Simulation summary

Within rVV10, CSe2 (P42/mnm) (at 4 GPa) is found to have a lowest ω_opt(Γ) (< 0 if imaginary) of 57.21 cm^-1.
C12H16Cl2AgN4O8 (P-1) was studied in r2SCAN+D3(BJ) (remark: without LO-TO splitting), where its maximum zone-center phonon frequency (no LO-TO splitting) equals 3511 cm^-1.